Compound, Symmetry, Case, Method, Result
GeB4O7, "Pmn21, No. 31", -, G0W0 from r²SCAN (with r²SCAN's spin-orbit coupling added), "computed direct bandgap E_g,dir (G0W0 with SOC) 7.48 eV; lowest direct bandgap relative to the fundamental bandgap (one-shot GW with spin-orbit interaction) 0.68 eV"
Cd2Ni2SnSbO8, P2/m, -, r²SCAN, maximum local magnetic moment 1.64 Bohr magnetons; saturation magnetization 0.00 T; absolute spin polarisation at the Fermi level 0.00 %; min(E_non-FM) − E_FM -5 meV per magnetic atom
Cu2Pd3O5, "P42/m, No. 84", -, r²SCAN+U, mean atomic volume 12 Å3/atom
Ba3Ge, "Cmcm, No. 63", (010) slab, r²SCAN+rVV10, surface energy per unit area 0.4 J m-2
Na2Pt3Pb5, "Cmc21, No. 36", -, r²SCAN, mean atomic volume 24 Å3/atom
(C2H6)(CH4)(HCl)2(PCl2F), "P-1, No. 2", (10-1) slab, r²SCAN+rVV10, surface energy per unit area 0.1 J m-2
AgO2, P-3m1, -, r²SCAN+rVV10, formation energy from the elements 0.3 eV/atom
Ti2Ge, "I4/mmm, No. 139", -, r²SCAN, logarithmic moment ω_log of the Eliashberg spectral function at the r2SCAN level 19.4 meV; London magnetic penetration depth of the defect-free crystal from r2SCAN 68 nm; intrinsic coherence length ξ_0 from r²SCAN 32 nm; Fermi-surface variation of the superconducting energy gap Δ calculated with r2SCAN 65 %; r2SCAN-calculated λ × mean-squared phonon energy 405 meV²
ilmenite-type NiMnO3, -, -, r²SCAN+U, theoretical density 5.67 g/cc
La4Al3I6, "P-31m, No. 162", -, r²SCAN, mean atomic volume 39 Å3/atom
aluminum arsenide, "P42/mnm, No. 136", -, r²SCAN+rVV10, magnetic moment 0.0 Bohr magnetons per atom
MgGaAlO4, P4122, -, Boltzmann equation in r²SCAN, "proportion of κ_L due to wave-like phonon tunnelling at 300 K (Boltzmann equation, r2SCAN) 3.65 %; ratio of maximum to minimum directional lattice thermal conductivity at 300 K from the Boltzmann transport equation with the r2SCAN functional 1.13; smallest principal value of the lattice thermal conductivity tensor at 300 K calculated with the r²SCAN functional 19.6 W/mK; mean relative spectral width of the phonon modes at 300 K from Boltzmann transport theory at the r²SCAN level 1.15 %; average κ_L at 300 K (BTE, r2SCAN) 20.47 W/mK"